Calculated properties

Y$_{6}$GeTe$_{3}$Se$_{2}$ (C2/m, no. 12); hybrid DFT (HSE06); theoretical band gap with SOC 0.00 eV
CaMgAu (Pnma, no. 62); DFT (r2SCAN); mean Bader charge on calcium atoms 1.37 e; mean Bader charge on magnesium atoms 1.35 e; mean Bader charge on gold atoms -2.72 e